- Rh2O3(II)-type Fe$_{2}$O$_{3}$: HSE06 hybrid DFT total magnetic moment per atom 2.00 μB per atom [experimental value: Fe2O3 (phase not stated): saturation moment per atom 0.48 μB (saturation moment at 0 K, printed per Fe atom, ferromagnetic form)]
- Cs3RbRhO4 (Cm), +3.6% shear strain between [010] and [100]: mBEEF total magnetic moment per atom 0.33 μB per atom
- Co$_{2}$Au$_{5}$Si (Pbam): MS0 total magnetic moment per atom 0.42 μB per atom
- Pb$_{2}$RuTaO$_{6}$ (P4/mmm), external pressure of 10 GPa: HSE06 hybrid DFT total magnetic moment per atom 0.10 μB per atom